Simulation summary

| Formula | Symmetry | Case | Functional | Remark | Result |
|---|---|---|---|---|---|
| hexagonal columbium | P63/mmc, hexagonal | substitutional Mo (Mo_Nb) (16-fold site), site fraction 1/36 | r2SCAN+rVV10+SOC | - | electronic DOS in a window of about ±0.4 eV centered on the Fermi energy 0.763 states/eV per atom |
| Ti2InN MAX phase | - | Gd dopant on an In site (Gd_In), site fraction 1/8 | hybrid DFT (HSE06) | doubtful: the cells may be in different spin or electronic states, so their differences needn't come from the stated change | electronic DOS in a window of about ±0.4 eV centered on the Fermi energy 0.374 states/eV per atom |
| rhombohedral Ag2PbMnCl6 | R-3, rhombohedral | (11-20) facet, slab thickness = 13.3 Å | PBEsol+DMFT | - | highest long-lived on-site d-electron moment in the paramagnetic (PM) phase 4.874 Bohr magnetons; largest instantaneous d-shell magnetic moment 4.886 Bohr magnetons |
| triclinic Pb2AuI7 | P-1, triclinic | (100) facet, slab thickness = 8.6 Å | PET-OMAD-S (machine-learned potential) | - | E_surf 0.10 J/m2 |
| LiSr3Be3B3O9F4 | R3m | S substituting for F (3-fold site), 1 in 8 | hybrid DFT (HSE06) | - | computed widest DOS gap near the Fermi level EF 4.284 eV; computed gap between the highest occupied and lowest unoccupied levels 0.699 eV; total magnetic moment per cell 1 Bohr magnetons; maximum local spin moment 0.442 Bohr magnetons |
| RhPt2Zn3 | P4/mmm | (101) surface, 11.4 Å film | DFT (r2SCAN) | - | E_surf 1.97 J/m2 |
| orthorhombic HfV2P | Cmcm, orthorhombic | (100) facet, slab thickness = 8.3 Å | vdW-DF3-opt2 | - | WF 3.87 eV |
| Rh2Ni | Pmmn | (010) surface, 9.2 Å film | DFT (PBEsol) | doubtful | magnetic moment 0.23 Bohr magnetons per atom |
| cubic BaW4O12 | Im-3m, cubic | Ti dopant on a W site (Ti_W), site fraction 1/8 | hybrid DFT (HSE06) | doubtful: it includes the strain energy of another functional's geometry | substitution energy -2.49 eV |
| monoclinic CsGaSe2 | C2, monoclinic | neutral vacancy on the Cs sublattice (V_Cs), 32-atom supercell | AM05 | doubtful: the moment doesn't fit the electron count, so bands are partly filled on this k-mesh | total magnetic moment per cell 0.868 Bohr magnetons; maximum local spin moment 0.107 Bohr magnetons |
| triclinic RaIrPtSe5O | P1, triclinic | - | DFT (r2SCAN) | - | volumetric mass density 7.315 g/cm³; average nearest-neighbor distance ⟨dNN⟩ 2.325 Å; unit cell dimension a 5.879 Å; b-axis length 5.902 Å; c-axis lattice parameter 7.277 Å; mean nearest-neighbour (NN) distance of oxygen for a coordination number of 2 2.028 Å |
| Mg2Sc6N | Fm-3m | neutral Sc interstitial, 36-atom cell, from the pure elements | SevenNet-0 (machine-learned potential) | - | ΔEf 1.71 eV |
| tetragonal Y2ScTe2 | P4/mbm, tetragonal | (101) facet, slab thickness = 12.4 Å | MACE-MPA-0 (machine-learned potential) | - | E_surf 0.81 J/m2 |
| tetragonal Zr3In2Al | P4/mmm, tetragonal | (110) facet, slab thickness = 8.7 Å | hybrid DFT (HSE06) | doubtful: it includes the strain energy of another functional's geometry | E_surf 1.48 J/m2 |
| orthorhombic CuBiSF2 | Cmcm, orthorhombic | - | SevenNet-0 (machine-learned potential) | - | lowest q = 0 optical phonon frequency ν_opt (minus sign if imaginary) -38.14 cm^-1 |
| LaPd2Rh2Hg | Imm2 | - | LDA (VWN) | doubtful: it includes the strain energy of another functional's geometry | mixing energy relative to LaPd4Hg and LaRh4Hg in the F-43m structure 34.96 meV per atom |
| monoclinic TaW3S5Se3 | Pm, monoclinic | neutral vacancy on the S sublattice (V_S) (site 5 of 5), 24-atom supercell, elemental reference states | r2SCAN+D3(BJ) | - | ΔEf 3.17 eV |
| cubic Fe7Rh | Im-3m, cubic | neutral antisite Fe on the Rh sublattice (Fe_Rh), 32-atom supercell | DFT (r2SCAN) | - | electronic DOS in a window of about ±0.4 eV centered on the Fermi energy 0.665 states/eV per atom; spin polarization near the Fermi level -59.76 %; total magnetic moment per cell 81.9 Bohr magnetons; maximum local spin moment 2.960 Bohr magnetons |
| tetragonal ScRu4Sn3 | I4/mmm, tetragonal | (100) facet, slab thickness = 11.2 Å | hybrid DFT (HSE06) | - | computed energy band gap 0.00 eV |
| orthorhombic TiNb2Mo3 | Cmm2, orthorhombic | (010) facet, slab thickness = 4.5 Å | DFT-LDA | - | WF 4.29 eV |
| trigonal MgY2S3 | P-3m1, trigonal | (10-10) facet, slab thickness = 9.8 Å | DFT-LDA | - | WF 3.88 eV |
| monoclinic Pt4SSe5Te2 | Pm, monoclinic | neutral vacancy on the Pt sublattice (V_Pt) (next to 1 S, 3 Se and 2 Te), 24-atom supercell | DFT-LDA | - | electronic DOS in a window of about ±0.4 eV centered on the Fermi energy 0.352 states/eV per atom |
| tetragonal Nb5Ga2Sb | I4/mcm, tetragonal | - | DFT (r2SCAN) | - | electronic DOS in a window of about ±0.4 eV centered on the Fermi energy 0.325 states/eV per atom |
| rhombohedral B2PSb | R3m, rhombohedral | (11-20) facet, slab thickness = 6.9 Å | DFT (PBEsol) | - | computed energy band gap 0.35 eV |